Simulation summary

crystal; space group; functional; result
TaFe3; P4/mmm; r²SCAN; "maximum local moment m_max 2.79 Bohr magnetons; μ0M 1.18 T; absolute DOS spin polarization at EF 12 %; ferromagnetic stabilization energy relative to the lowest competing magnetic order 101 meV per magnetic atom"
Ra2TiO4; Pnma; HSE06; "computed direct band gap 5.38 eV; D_calc 7.08 g/cm³; energy relative to competing phases 6 meV per atom"